Simulation summary

We ran DFT (PBEsol) on the indium gallium phosphide In3GaP4 (space group P-43m) and found that its lattice parameter a is 5.767 angstrom, its crystallographic density D_x is 4.657 g/cm3, its average nearest-neighbour interatomic distance is 2.443 angstrom and its average distance d_avg from P to the 4 nearest atoms is 2.499 angstrom.
We ran rev-vdW-DF2 on the copper tin oxide CuSnO2 (space group P4mm) and found that its lattice parameter a is 3.828 angstrom and its c is 4.360 angstrom.
When BaZrTe6 (space group Amm2) is calculated with PBE+D3(BJ), the lattice parameter a is 4.309 angstrom, the b-axis length is 4.323 angstrom, the c is 26.02 angstrom, the crystallographic density D_x is 6.811 g/cm3, the average nearest-neighbour interatomic distance is 3.085 angstrom and the average spacing between adjacent layers is 13.01 angstrom.
When a nitrogen substitutional on oxygen in rhombohedral sodium niobate (space group R3c) (substituted fraction x = 1/18) is calculated with DFT (PBE), the lattice parameter a is 5.558 angstrom, the c is 13.95 angstrom, the mean dopant–nearest-neighbour distance is 1.960 angstrom and the volumetric strain based on volume per atom is 0.776 %.
In the lab, TiSe2 (P-3m1) shows a = 3.53, c = 6 Å (CdI2 type) and a density of 5.26 g/cm³ (hexagonal). When 1T-TiSe2 (space group P-3m1) is calculated with PBE+D3(BJ), the lattice parameter a is 3.481 angstrom, the c is 5.850 angstrom, the crystallographic density D_x is 5.568 g/cm3, the average nearest-neighbour interatomic distance is 2.541 angstrom and the average spacing between adjacent layers is 5.850 angstrom.
We ran DFT (PBE) on a fluorine substitutional on oxygen in sodium cuprate(III) (space group C2/m) (16.7% F doping) (remark: doubtful) and found that its lattice parameter a is 6.550 angstrom.
When Bi substituting for Pb in In4Sn3Pb (space group I-42m) (1 in 4) is calculated with DFT (PBEsol), the lattice parameter a is 8.261 angstrom, the c is 6.347 angstrom, the ⟨d⟩ from the doped site to its 6 NNs is 3.130 angstrom and the volumetric strain based on volume per atom is -0.188 %.
When AlInAsSb (space group Pmm2) is calculated with DFT (PBEsol), the lattice parameter a is 4.298 angstrom, the b-axis length is 4.340 angstrom and the c is 6.112 angstrom.
We ran PBE+D3(BJ) on a sulfur substitutional on selenium in BiSb3SeTe5 (space group Cm) (substituted fraction x = 1/4) and found that its lattice parameter a is 7.362 angstrom, its b-axis length is 4.251 angstrom, its c is 19.93 angstrom, its ⟨d⟩ from the doped site to its 6 NNs is 2.949 angstrom and its volumetric strain based on volume per atom is -0.455 %.
When the indium gallium aluminum oxide In2GaAlO6 (space group P-6m2) is calculated with DFT (PBEsol), the lattice parameter a is 3.289 angstrom and the c is 11.96 angstrom.
We ran DFT (PBEsol) on a hafnium substitutional on tantalum in intermetallic Ta2WRu (space group P4/mmm) (substituted fraction x = 1/16) and found that its lattice parameter a is 3.177 angstrom, its c is 6.370 angstrom, its ⟨d⟩ from the doped site to its 8 NNs is 2.779 angstrom and its volumetric strain based on volume per atom is 0.423 %.
When a nitrogen substitutional on carbon in zinc-blende germanium carbide (substituted fraction x = 1/16) is calculated with DFT (PBE), the lattice parameter a is 4.602 angstrom, the ⟨d⟩ from the doped site to its 4 NNs is 2.041 angstrom and the volumetric strain based on volume per atom is -0.199 %.
We ran r2SCAN meta-GGA on Al substituting for Si in YRu2Si2 (space group I4/mmm) (1 in 10) and found that its lattice parameter a is 4.190 angstrom, its c is 9.527 angstrom, its ⟨d⟩ from the doped site to its 5 NNs is 2.463 angstrom and its volumetric strain based on volume per atom is 0.981 %.
We ran DFT (PBEsol) on a sulfur substitutional on selenium in Sn2SeTe (space group R-3m) (substituted fraction x = 1/7) and found that its lattice parameter a is 4.312 angstrom, its c is 21.16 angstrom, its ⟨d⟩ from the doped site to its 6 NNs is 2.919 angstrom and its volumetric strain based on volume per atom is -0.715 %.
When a substitutional nitrogen atom in a sheet of carbon (substituted fraction x = 1/32) is calculated with DFT (PBEsol), the lattice parameter a is 2.456 angstrom, the vertical distance between the top and bottom atoms is 0.000 angstrom, the ⟨d⟩ from the doped site to its 3 NNs is 1.407 angstrom and the per-atom area change ΔA/A_0 is -0.411 %.
We ran DFT (PBE) on a chromium substitutional on germanium in ilmenite-type zinc metagermanate (25% Cr doping) and found that its lattice parameter a is 5.046 angstrom, its c is 14.03 angstrom, its ⟨d⟩ from the doped site to its 6 NNs is 1.935 angstrom and its volumetric strain based on volume per atom is -0.304 %.